First-principles data

1. interstitial hydrogen in amorphous indium silicon oxide (In:Si = 5:1), 8-site average, 1 In around the site: DFT-HSE06 (remark: a learned potential made the glass; probably too shallow; leaves out levels buried in the valence band) E_KS − E_CBM for the occupied H level, q = -1 -1.90 eV